First-principles data

Calculations on TaTi metallic glass (atomic ratio Ta:Ti = 76:24) with r²SCAN (remark: a learned potential made the glass; some cells are partly ordered) yield a density of 13.5 g/cm³. Calculations on a-Hf9.9Nb8.9Ti7.6La6.6O67.1 with r²SCAN+rVV10 (remark: a learned potential made the glass) yield a density of 6.16 g/cm³.